Mg3Zn3Te5Se [Cm] / rVV10 / energy of formation: -0.57 eV per atom
Pt3Ni2 [C2/m] / GGA-PBEsol / energy of formation: -0.05 eV per atom
La2ZnCu [Amm2] / r2SCAN+D3(BJ)-ATM+SOC / energy of formation: -0.19 eV per atom
Mn4ZnGa3Ge4 [Amm2] / GGA-PBEsol / energy of formation: -0.14 eV per atom
MgCd2ZnSe4 [Cm] / MACE-MPA-0 (machine-learned potential) / energy of formation: -0.80 eV per atom
La2HfZrO7 [Cm] / DFT-LDA (remark: doubtful: it includes the strain energy of another functional's geometry) / energy of formation: -3.71 eV per atom
GaAlO3 [R-3] / r²SCAN / energy of formation: -2.73 eV per atom
Ti6Fe4ZnIn [I4/mmm] / GGA-PBEsol / energy of formation: -0.35 eV per atom